- La5Se4S (I4/mmm), (100) surface, 8.5 Å film: TASK electron work function 1.5 eV
- rhombohedral silver(I) chloride (R3m), (11-20) surface plane, slab thickness = 4.2 Å: WC theoretical bandgap 2.2 eV; vs experiment: bulk AgCl (Fm-3m): band gap 3.2 eV (indirect)
- monoclinic Cs6Li9S2Br13 (Cm), short dopant–dopant distance: PBEsol pair interaction energy E_int (negative values indicate attraction) -2.303 eV
- tetragonal Au2Ag2SnBi (I4mm): SG4 electronic DOS in a window of about ±0.2 eV centered on the Fermi energy 0.336 states/eV per atom
- tetragonal CaAuBi2 (P4/nmm): PBEsol electronic DOS in a window of about ±0.2 eV centered on the Fermi energy 0.512 states/eV per atom, polycrystalline shear modulus in the Voigt-Reuss-Hill approximation 15.61 GPa, isotropic Young's modulus in the Voigt–Reuss–Hill (VRH) scheme 42.78 GPa, elastic stiffness c11 77.49 GPa, elastic stiffness c12 40.94 GPa, elastic stiffness c13 44.84 GPa
- monoclinic NbW4Mo (C2/m), (100) surface plane, slab thickness = 11.7 Å: HSE06 electron work function 4.3 eV
- trigonal AlGeTe3 (P-31m): PBEsol+D3(BJ) conduction-band effective mass 0.11 mₑ
- Ta3S4 (P63/m), Se substituting for S (6-fold site), 1 in 16: HSE06 (remark: doubtful: it includes the strain energy of another functional's geometry) ΔE_sub 0.8 eV
- TlCrOsO6 (P312): PBEsol unit cell dimension a 5.085 angstrom, lattice constant c 5.620 angstrom, crystal density 7.160 g/cm³, ⟨d_NN⟩ 1.970 angstrom, shortest interatomic distance 1.884 angstrom
- cubic FeRhPdZn (F-43m): PBEsol+DMFT max. long-lived d moment (PM state) 2.884 μ_B, instantaneous d-shell moment (maximum over sites) 3.008 μ_B
- monoclinic RbHgF2Br (P21/m): r2SCAN formation energy from the elements -1.9 eV/atom
- rhombohedral TlIn4I5 (R-3m), neutral In vacancy (site 1 of 2), 30-atom host supercell, chemical potentials taken from the elemental phases: r2SCAN E_form 0.8 eV
- orthorhombic YAu (Cmcm), (100) surface plane, slab thickness = 11.1 Å: PBEsol electronic DOS in a window of about ±0.2 eV centered on the Fermi energy 0.749 states/eV per atom
- triclinic YCuMoWO8 (P1): PET-OMat-S (machine-learned potential) polycrystalline shear modulus in the Voigt-Reuss-Hill approximation 46.22 GPa, isotropic Young's modulus in the Voigt–Reuss–Hill (VRH) scheme 117.4 GPa, highest Γ-point phonon frequency of the simulation cell 847.1 cm^-1, ΔE_mix vs. P-1 YCuW2O8 and P-1 YCuMo2O8 -1.742 meV/atom, ν_H 0.270, aggregate compressional wave velocity V_P 5.018 km s⁻¹
- hexagonal ThTl2F6 (P-62m), neutral Tl self-interstitial, cell size N_atoms = 27: BEEF-vdW (remark: doubtful: the k-mesh, or the interpolation on it, may be too coarse) net spin magnetic moment per cell 0.331 μ_B, maximum local spin moment 0.040 μ_B
- monoclinic Mg3CdZn4S8 (Cm), neutral S self-interstitial, 32-atom host supercell, chemical potentials taken from the elemental phases: SevenNet-0 (machine-learned potential) E_form 1.4 eV
- CuAl2-type Ta2Ni (I4/mcm), Ru substituting for Ni, 1 in 8: PBEsol electronic DOS in a window of about ±0.4 eV centered on the Fermi energy 0.898 states/eV per atom
- tetragonal TaNb2W3 (P4/mmm): HSE06 theoretical bandgap 0.0 eV
- tetragonal Sc5GeTe4 (I4/m): PET-MAD-S 1.6 (machine-learned potential) lowest q = 0 optical phonon frequency ν_opt (minus sign if imaginary) 61.05 cm^-1
- Sc2PdSi2, slab cut parallel to the (100) plane, thickness t ≈ 13 Å (ordered-cell indices), Lu substitution at the outermost Sc sites: HSE06 electron work function 3.4 eV
- tetragonal PtPd3 (I4/mmm), neutral Pd vacancy (site 1 of 2), cell size N_atoms = 32: r2SCAN mean outward NN displacement Δr around the defect -0.056 angstrom, maximum host-atom displacement 0.065 angstrom
- Rb2LaBiS4 (P2/m), neutral S vacancy (next to 1 Bi and 2 La), 32-atom cell, from the pure elements: SOGGA (remark: doubtful: it includes the strain energy of another functional's geometry) E_form 3.4 eV
- tetragonal HfTiSb (P4/nmm), neutral Ti vacancy, 24-atom host supercell, chemical potentials taken from the elemental phases: BLYP (remark: doubtful: it includes the strain energy of another functional's geometry) E_form 0.7 eV
- trigonal Hf2TiC3 (P-3m1), P-on-C substitution (site 3 of 4), 1 of 24 replaced: PBEsol electronic DOS in a window of about ±0.4 eV centered on the Fermi energy 0.165 states/eV per atom